First-principles data

Crystal	Case	Functional	Remark	Cross-section for nuclear stopping at an energy of 201 eV [eV Å²]	Cross-section for nuclear stopping at an energy of 603 eV [eV Å²]	Cross-section for nuclear stopping at an energy of 2010 eV [eV Å²]	Cross-section for nuclear stopping at an energy of 6031 eV [eV Å²]
an isolated pair of neutral Os and Ir atoms	lowest electronic state found, classical scattering by the repulsive part of the potential, Ir striking Os at rest, by laboratory energy	scalar-relativistic r²SCAN	not checked against measurements	521	1090	2220	3940